First-principles data

GGA-PBEsol gives NaScO2 in I4_1/amd (at 1.5 GPa) an a of 4.374 angstrom, a unit-cell parameter c of 9.291 angstrom, a density ρ of 3.735 g cm⁻³, an average nearest-neighbor distance ⟨dNN⟩ of 2.110 angstrom, a minimum first-shell distance around O of 2.080 angstrom and a longest O bond length in the first coordination shell of 2.200 angstrom. GGA-PBEsol gives antiperovskite tetracobalt nitride (spin-restricted) a density of states within about 0.4 eV of the Fermi energy of 2.203 states/eV per atom. LDA gives ordered Hf0.5Ti0.5Si in Pmc2_1 (+4.5% isotropic strain within the (001) plane) a mean atomic volume of 16.1 Å³/atom. TASK gives InGaAlP3 in P3m1 (-1% isotropic strain within the (0001) plane) a computed band gap of 2.14 eV. GGA-PBE gives Fe2AsCl in P-6m2 a total magnetic moment per atom of 0.92 μ_B/atom. GGA-PBEsol gives InAlO3 in R-3c a density ρ of 6.331 g cm⁻³, an average nearest-neighbor distance ⟨dNN⟩ of 1.943 angstrom, an a of 5.182 angstrom, a unit-cell parameter c of 12.84 angstrom and a ⟨dNN⟩ (In site, 3-fold coordination) of 2.070 angstrom. r²SCAN predicts that InGaO3 in R3c (+1.6% isotropic strain within the (11-20) plane) has an εzz (z normal to the (11-20) plane) of -1.269 %. PET-OMat-S (machine-learned potential) predicts that In3AlB2N6 in P31m has a lowest Γ-point phonon frequency excluding acoustic modes (imaginary reported as negative) of -167.2 1/cm. PET-OMat-S (machine-learned potential) gives CdCoTe2 in Cm (remark: doubtful) a bulk modulus of 38 GPa. MACE-MPA-0+D3(BJ) (machine-learned potential) gives ordered In1.5Ga0.5O3 in R3 a mean atomic volume of 12.1 Å³/atom. PBE+D3(BJ) predicts that HfZrSnSe6 in P3m1 has a density ρ of 6.420 g cm⁻³, an average nearest-neighbor distance ⟨dNN⟩ of 2.692 angstrom, an a of 3.761 angstrom, a unit-cell parameter c of 18.21 angstrom and a ⟨dNN⟩ (Se site, 3-fold coordination) of 2.692 angstrom. GGA-PBEsol predicts that a sheet of AgBP2S6 (-1.5% biaxial strain in its plane) has an ionization potential (IP) of 5.67 eV.